Calculated properties

1. monoclinic HfO2 in P21/c, Ba on Hf's site next to a vacancy of O, in its lowest form at each charge: DFT-HSE06 (remark: not checked against measurements) transition level above valence band (0/-1) 4.67 eV, pressure coefficient of the transition level's height above the valence band (0/-1) 11 meV/GPa, pressure coefficient of the transition level's depth below the conduction band (0/-1) -10 meV/GPa
2. gaseous IrCp(PMe3), name: (cyclopentadienyl)(trimethylphosphine)iridium: binary-encounter-Bethe (BEB) theory on G0W0 levels//ωB97X-D3(BJ) (remark: not checked against measurements) electron-impact ionization rate coefficient (Maxwellian electrons, kT = 2 eV) 3.6e-15 m³/s, electron-impact ionization rate coefficient (Maxwellian electrons, kT = 3 eV) 1.7e-14 m³/s, electron-impact ionization rate coefficient (Maxwellian electrons, kT = 5 eV) 7.6e-14 m³/s, electron-impact ionization rate coefficient (Maxwellian electrons, kT = 10 eV) 3.1e-13 m³/s